Formula  Space group  System  Functional  Shortest interatomic distance to Cd at the core in charge state -1 [angstrom]  Löwdin Q(Cd), core site, charge state -1 [e]  Distance r from the core center, most stable site, charge state -1 [angstrom]  ΔV/V (Voronoi) of its most favorable site in the clean core (q = -1) [%]
aluminium antimonide (AlSb)  F-43m, no. 216  Cd_Al substitutional defect at a 90° Shockley partial with Al core, Burgers vector 1/6⟨112⟩, line along ⟨110⟩, glide plane (111), core structure: glide set, with the double-period reconstruction, one defect per 17.5 Å of line  r²SCAN  2.81  1.19  3.4  5.9